r2SCAN run on Nb8Co2RhSb4 in #121 finished: Sb 5s orbital occupancy per atom = 1.4, occupied Sb 5s band centre relative to E_F = -10.49 eV, Sb 5p orbital occupancy per atom = 3.4, occupied Sb 5p band centre relative to E_F = -3.94 eV
r2SCAN run on Mg4Rh in #87 finished: Rh 4d orbital occupancy per atom = 9.0, occupied Rh 4d band centre relative to E_F = -2.23 eV
r2SCAN run on Sc5Cu2Ga5 in #12 finished: Ga 4p orbital occupancy per atom = 2.7, occupied Ga 4p band centre relative to E_F = -2.42 eV
r2SCAN run on Ba2Ga7Si in #115 finished: Si 3p orbital occupancy per atom = 2.8, occupied Si 3p band centre relative to E_F = -3.35 eV
r2SCAN run on Ce2AlGe6 in C2/m finished: Ce 5d orbital occupancy per atom = 2.2, occupied Ce 5d band centre relative to E_F = -2.92 eV, Ce 4f orbital occupancy per atom = 1.2, occupied Ce 4f band centre relative to E_F = -0.43 eV, Al 3p orbital occupancy per atom = 1.9, occupied Al 3p band centre relative to E_F = -4.91 eV
r2SCAN run on La3RhSi3 in #12 finished: Si 3p orbital occupancy per atom = 2.8, occupied Si 3p band centre relative to E_F = -2.61 eV
r2SCAN run on LaIn2 in #227 finished: La 5d orbital occupancy per atom = 2.2, occupied La 5d band centre relative to E_F = -1.65 eV, La 4f orbital occupancy per atom = 0.1, occupied La 4f band centre relative to E_F = -1.14 eV, In 5s orbital occupancy per atom = 1.1, occupied In 5s band centre relative to E_F = -5.58 eV
r2SCAN+rVV10 run on C12H11BrN2O in #2 finished: C 2p orbital occupancy per atom = 2.7, centre of gravity of the occupied C 2p states with respect to the top of the valence band = -4.90 eV, H 1s orbital occupancy per atom = 0.7, centre of gravity of the occupied H 1s states with respect to the top of the valence band = -5.36 eV, O 2p orbital occupancy per atom = 4.7, centre of gravity of the occupied O 2p states with respect to the top of the valence band = -2.75 eV
r2SCAN run on PrAuSn in #194 finished: Sn 5p orbital occupancy per atom = 3.2, occupied Sn 5p band centre relative to E_F = -2.57 eV
r2SCAN run on Sc2Ag2Zn15 in #166 finished: Sc 3d orbital occupancy per atom = 2.3, occupied Sc 3d band centre relative to E_F = -1.56 eV, Ag 4d orbital occupancy per atom = 9.9, occupied Ag 4d band centre relative to E_F = -5.35 eV, Zn 3d orbital occupancy per atom = 10, occupied Zn 3d band centre relative to E_F = -7.82 eV
r2SCAN+rVV10 run on C5H4MnN2O5 in P21 finished: N 2p orbital occupancy per atom = 3.5, centre of gravity of the occupied N 2p states with respect to the top of the valence band = -6.30 eV, H 1s orbital occupancy per atom = 0.5, centre of gravity of the occupied H 1s states with respect to the top of the valence band = -8.86 eV
r2SCAN run on Sc2ZrNi2 in #127 finished: Sc 3d orbital occupancy per atom = 1.8, occupied Sc 3d band centre relative to E_F = -1.61 eV, Zr 4d orbital occupancy per atom = 3.4, occupied Zr 4d band centre relative to E_F = -1.86 eV, Ni 3d orbital occupancy per atom = 8.8, occupied Ni 3d band centre relative to E_F = -2.18 eV
r2SCAN+rVV10 run on CrSeS in #164 finished: Cr 3d orbital occupancy per atom = 5.0, centre of gravity of the occupied Cr 3d states with respect to the top of the valence band = -2.30 eV, Se 4p orbital occupancy per atom = 4.3, centre of gravity of the occupied Se 4p states with respect to the top of the valence band = -3.09 eV, S 3p orbital occupancy per atom = 4.4, centre of gravity of the occupied S 3p states with respect to the top of the valence band = -3.12 eV
r2SCAN+rVV10 run on InTe (indium(II) telluride) in #12 finished: In 5s orbital occupancy per atom = 1.2, centre of gravity of the occupied In 5s states with respect to the top of the valence band = -5.50 eV, In 5p orbital occupancy per atom = 1.8, Te 5s orbital occupancy per atom = 1.7, centre of gravity of the occupied Te 5s states with respect to the top of the valence band = -10.95 eV, Te 5p orbital occupancy per atom = 4.3
r2SCAN run on Y5GeS4 in #87 finished: Y 4d orbital occupancy per atom = 2.1, Ge 4s orbital occupancy per atom = 1.3, occupied Ge 4s band centre relative to E_F = -8.86 eV, Ge 4p orbital occupancy per atom = 3.2, occupied Ge 4p band centre relative to E_F = -2.28 eV, S 3p orbital occupancy per atom = 4.7
r2SCAN+rVV10 run on C5H8N4O4 in Cc finished: N 2p orbital occupancy per atom = 4.1, centre of gravity of the occupied N 2p states with respect to the top of the valence band = -5.30 eV
r2SCAN run on LaMnSi in #129 finished: Si 3p orbital occupancy per atom = 3.3, occupied Si 3p band centre relative to E_F = -2.50 eV
r2SCAN run on VRhGa in #189 finished: Ga 4p orbital occupancy per atom = 2.4, occupied Ga 4p band centre relative to E_F = -3.70 eV
r2SCAN+rVV10 run on CsBiGeS4 in #14 finished: Cs 5p orbital occupancy per atom = 6.0, centre of gravity of the occupied Cs 5p states with respect to the top of the valence band = -7.44 eV, Bi 6s orbital occupancy per atom = 2.0, centre of gravity of the occupied Bi 6s states with respect to the top of the valence band = -9.52 eV, Bi 6p orbital occupancy per atom = 2.1, Ge 4s orbital occupancy per atom = 1.2
r2SCAN run on Zr2RhAs in #38 finished: Zr 4d orbital occupancy per atom = 3.0, occupied Zr 4d band centre relative to E_F = -2.61 eV, Rh 4d orbital occupancy per atom = 8.3, occupied Rh 4d band centre relative to E_F = -3.07 eV, As 4s orbital occupancy per atom = 1.5, occupied As 4s band centre relative to E_F = -12.22 eV
r2SCAN+rVV10 run on C21H15NS in P-1 finished: S 3p orbital occupancy per atom = 3.8, centre of gravity of the occupied S 3p states with respect to the top of the valence band = -3.78 eV
r2SCAN+U run on SrCoRuO5 in #15 finished: Co 3d orbital occupancy per atom = 6.9, centre of gravity of the occupied Co 3d states with respect to the top of the valence band = -4.89 eV, Ru 4d orbital occupancy per atom = 5.5, centre of gravity of the occupied Ru 4d states with respect to the top of the valence band = -4.59 eV, O 2p orbital occupancy per atom = 5.0, centre of gravity of the occupied O 2p states with respect to the top of the valence band = -3.44 eV
r2SCAN+rVV10 run on C3H7N2NaO5 in #19 finished: C 2p orbital occupancy per atom = 2.6, centre of gravity of the occupied C 2p states with respect to the top of the valence band = -4.76 eV, O 2p orbital occupancy per atom = 4.6, centre of gravity of the occupied O 2p states with respect to the top of the valence band = -2.93 eV, N 2p orbital occupancy per atom = 2.9, centre of gravity of the occupied N 2p states with respect to the top of the valence band = -7.34 eV
r2SCAN+rVV10 run on Sr3GaAs3 in Cmce finished: Ga 4s orbital occupancy per atom = 1.1, centre of gravity of the occupied Ga 4s states with respect to the top of the valence band = -7.10 eV, Ga 4p orbital occupancy per atom = 2.0, As 4s orbital occupancy per atom = 1.7, centre of gravity of the occupied As 4s states with respect to the top of the valence band = -9.80 eV, As 4p orbital occupancy per atom = 4.5